{"compound": "Ni3Te2", "space_group": "P21/m", "system": "+0.5% biaxial strain in the (001) plane", "method": "GGA-PBEsol", "longest Ni–neighbour distance in the first coordination sphere [Å]": 2.685, "out-of-plane strain normal to (001) [%]": -0.411}
{"compound": "ZrHfPb2O6", "space_group": "P4/mmm", "method": "MACE-MPA-0 (machine-learned potential)", "remark": "without LO-TO splitting", "highest Γ-point phonon frequency [cm-1]": 740}
{"compound": "Zn2CdMgS4", "space_group": "Pm", "method": "GGA-PBE", "hole effective mass (harmonic mean over directions) [mₑ]": 0.503}
{"compound": "YLaNa2O4", "space_group": "C2/m", "system": "[100] axis strained uniaxially by -3%", "method": "SevenNet-l3i5 (machine-learned potential)", "strain energy [meV/atom]": 3.626, "σ_uniaxial (tensile > 0) [GPa]": -2.499}
{"compound": "TiZrPb2O6", "space_group": "P4/mmm", "method": "GGA-PBE", "E_f [eV per atom]": -2.4}
{"compound": "CdTlI3", "space_group": "Cmcm", "method": "DFT-LDA", "calculated minimum direct band gap [eV]": 2.013}
{"compound": "SrReSbBi", "space_group": "I4/mmm", "method": "GGA-PBEsol", "volumetric mass density [g cm⁻³]": 9.693, "mean NN distance [Å]": 2.961, "unit-cell edge length a [Å]": 4.270, "c [Å]": 22.72, "⟨d⟩ from the Sr site to its 12 NNs [Å]": 3.469}
{"compound": "RuPd2PtSi4", "space_group": "Pm", "method": "GGA-PBE", "E_f [eV per atom]": -0.6}
{"compound": "CuAu-I ordered InGaAs2", "space_group": "P-4m2", "method": "GGA-PBE", "E_f [eV per atom]": -0.3}
{"compound": "PbSc2Te4", "space_group": "Pnma", "method": "r²SCAN", "remark": "doubtful: it includes the strain energy of another functional's geometry", "E_f [eV per atom]": -1.2}
{"compound": "InCa2Ge", "space_group": "Fmmm", "method": "PBE+D3", "calculated E_g [eV]": 0.0}
{"compound": "Cs3La3Si2Br4", "space_group": "Cc", "system": "on the lattice of Cs3La3Si2I4", "method": "GGA-PBE", "calculated minimum direct band gap [eV]": 0.622}